non-crystalline In–Ga–Zn oxide with [In]:[Ga]:[Zn] = 2:3:1, Ga atom (neighbours O at 1.87, 1.87 and 1.99 Å; nearest metal Ga at 2.82 Å; 1.98 Å from the defect) with the most spin in its sphere at an O vacancy holding one H (charge 0; as H on metal; the missing O was bonded to 2 In and 2 Ga; nearest metals Ga at 2.0 Å, Ga at 2.0 Å, In at 2.5 Å, In at 2.5 Å and In at 3.5 Å) by r2SCAN meta-GGA (remark: not checked against measurements; a learned potential made the glass; this method's Ga and In couplings were 30 to 70% too small in two measured radicals; the isotropic part lacks core polarization; this form is never the stable one in HSE06) -> isotropic ⁶⁹Ga hyperfine coupling 3165 MHz, principal ⁶⁹Ga hyperfine value (smallest in size) 3087 MHz, principal ⁶⁹Ga hyperfine value (middle in size) 3089 MHz, principal ⁶⁹Ga hyperfine value (largest in size) 3318 MHz
non-crystalline In–Ga–Zn oxide with [In]:[Ga]:[Zn] = 2:1:3, O atom (bonded to 2 In, 1 Ga and 1 Zn; 3.54 Å from the defect) at interstitial H (charge -1; as H on metal; nearest metals Zn at 1.7 Å, In at 1.9 Å, Zn at 2.9 Å, Zn at 3.4 Å and Ga at 3.5 Å) by r2SCAN meta-GGA (remark: such values missed their lab check; a learned potential made the glass; usually not the lowest form at this charge; includes a lasting rearrangement of the glass) -> quadrupole coupling C_Q of ¹⁷O -1.58 MHz, field-gradient asymmetry η 0.24
In adatom on bare TaC(100) by transition-state theory on rev-vdW-DF2 with r2SCAN+rVV10's prefactor (remark: the same calculation in r2SCAN+rVV10 missed its lab check on barriers) -> rate per path of hopping in the easiest direction (25 °C) 1.2e+09 s⁻¹, rate per path of hopping in the easiest direction (100 °C) 4.4e+09 s⁻¹, rate per path of hopping in the easiest direction (250 °C) 1.9e+10 s⁻¹
splitting of surface-bound SiHBr₃ into surface-bound SiHBr₂ and one bromine adatom on the molybdenum/silicon-terminated (110) face of tetragonal MoSi₂ by rev-vdW-DF2 (remark: not checked against measurements) -> reaction energy (each species adsorbed separately) -0.41 eV
polar orthorhombic (Pca21) Hf0.5Zr0.5O2 with Gd on 12.5% of the cation sites and compensating vacancies on 3.12% of the O sites, (001) film at -2% biaxial strain, one quasi-random Hf14Zr14Gd4O62 cell, uniform polarization reversal with oxygen crossing the cation planes, through Pbcm by r2SCAN+rVV10 -> mean travel of the anions relative to the cations 0.773 Å, effective charge of an anion over its travel -1.97 e
a-GaZnO (Ga:Zn = 1:5), O atom (of a hydroxyl; neighbours Ga at 1.84 Å (which has 4 O), Zn at 2.03 Å (4 O); H at 0.987 Å; 0.99 Å from the defect) at interstitial H (charge +1; as a hydroxyl; nearest metals Zn at 2.3 Å, Zn at 2.4 Å, Zn at 2.4 Å, Ga at 2.6 Å and Zn at 3.1 Å) by HSE06 ΔSCF on r2SCAN geometries (remark: a learned potential made the glass; includes a lasting rearrangement of the glass; without the cell's charged background, about 0.2 eV higher per unit of positive charge) -> core-level O 1s binding-energy shift (relative to its element's mean in the defect-free film) 1.20 eV
ordered In₀.₂₅Al₀.₇₅As (space group P4̄3m), La dopant on an Al site, ordered alloy by r2SCAN meta-GGA -> unpaired electrons (charge +1) 1, unpaired electrons (charge 0) 0.0
interstitial H in amorphous In-Y oxide (In:Y = 5:1), mean over 5 sites with 3 In around the hydroxyl's O, Fermi level at the conduction band minimum, against ½H2 by HSE06 hybrid DFT (remark: a learned potential made the glass; not checked against measurements) -> formation energy (charge +1) -0.65 eV
single In atom on freestanding graphene containing a C monovacancy at 4% biaxial tension by HSE06+rVV10 on r2SCAN+rVV10 geometries (remark: not checked against measurements; assumes that the spin changes freely; leaving the opening costs more) -> barrier to pass through the sheet from where it lands 0.77 eV
the gas-phase dissociative electron attachment e⁻ + W(CO)5(thf) → W(CO)4(thf)⁻ + CO, thf: tetrahydrofuran by PBE0-D3(BJ)//ωB97X-D3(BJ) (remark: not checked against measurements) -> thermochemical threshold energy at 0 K 0.61 eV
amorphous In-Ga oxide (In:Ga = 2:1), H atom (neighbours Ga at 1.53 Å (which has 3 O), In at 2.29 Å (6 O); nearest O at 2.57 and 2.59 Å; H at 2.00 Å) at an O vacancy holding two H (charge 0; as two H on metals; the missing O was bonded to 1 In and 2 Ga; nearest metals Ga at 2.0 Å, Ga at 2.1 Å, In at 2.4 Å, In at 2.9 Å and Ga at 3.6 Å) by HSE06 on r2SCAN geometries (remark: such values missed their lab check, which had only other elements; a learned potential made the glass) -> quadrupole coupling C_Q of ²H 0.090 MHz, field-gradient asymmetry η 0.23
bond-breaking step Rh(CH₂CHCH₂)₃* → Rh(CH₂CHCH₂)₂(CH₂CHCH)* + hydrogen adatom on rhodium (211) with a preadsorbed NH density of 7.9 nm⁻², 1.78 nm² surface supercell by RPBE//rev-vdW-DF2 (remark: an adsorbed state may be short-lived; the layer rearranges into a higher form than its reference, and a lower one may exist; the barrier may be too low, as DFT didn't follow the whole path; the reactant is unbound in this method, so this means little) -> activation barrier from the adsorbed reactant 1.38 eV